r2SCAN with HSE06 band edges run on ThNF (No. 166), thorium vacancy, in the growth that favours it most finished: E_f(q = +2, E_F = E_VBM) = 4.96 eV, E_f(q = +1, E_F = E_VBM) = 5.61 eV, E_f(q = -1, E_F = E_VBM) = 8.46 eV, E_f(q = -4, E_F = E_VBM) = 11.57 eV